Cs2H2SeS (Pm) by LDA => energy relative to the composition-weighted average of CsHS and CsHSe in their P21/m forms 3.237 meV per atom